Computed values

Q: What does EV93 give for a neutral native Li interstitial (Li$_\text{i}$) in Ba$_3$Bi$_4$Li$_4$ (C2/m, #12) (33-atom cell)?
A: The average DOS within approximately ±0.4 eV of the Fermi level is 0.126 states/eV per atom.

Q: What does r²SCAN+rVV10 give for Al on the Fe site (Al$_\text{Fe}$) (next to 4 Fe and 8 Pt) in Fe$_3$Pt$_5$ (C2/c, #15) (1 in 12)?
A: The average DOS within approximately ±0.4 eV of the Fermi level is 0.573 states/eV per atom, the spin polarization near E$_F$ is -43.62 %, the net spin magnetization integrated over the cell is 42.89 μ_B and the largest atomic spin magnetic moment is 3.420 μ_B.

Q: What does PBEsol give for Ni on the Mn site (Ni$_\text{Mn}$) in CoMn$_3$ (P6$_3$/mmc, #194) (1 in 18)?
A: The average DOS within approximately ±0.4 eV of the Fermi level is 1.096 states/eV per atom.

Task: estimate the OFR2 result for Si on the Ni site (Si$_\text{Ni}$) in B2 nickel monoaluminide (Pm$\bar{3}$m, #221) (1 in 16).
Answer: average DOS within approximately ±0.4 eV of the Fermi level 0.374 states/eV per atom

Q: What does PBEsol give for N$_2$Sc$_3$ (P$\bar{3}$m1, #164)?
A: The average DOS within approximately ±0.4 eV of the Fermi level is 0.358 states/eV per atom.

Task: estimate the HSE06 result for Sn on the Sb site (Sn$_\text{Sb}$) in CSb$_2$Sc$_4$ (I4/mmm, #139) (1 in 10).
Answer: average DOS within approximately ±0.4 eV of the Fermi level 0.611 states/eV per atom

Q: What does r²SCAN+rVV10 give for a neutral Fe vacancy (site 1 of 6) in MnFe14Zn (Cmmm) (32-atom cell)?
A: The average DOS within approximately ±0.4 eV of the Fermi level is 0.702 states/eV per atom, the spin polarization near E$_F$ is -55.34 %, the net spin magnetization integrated over the cell is 78.13 μ_B and the largest atomic spin magnetic moment is 3.370 μ_B.

Task: estimate the LDA result for GaAlBi2 (R3m).
Answer: average DOS within approximately ±0.4 eV of the Fermi level 0.123 states/eV per atom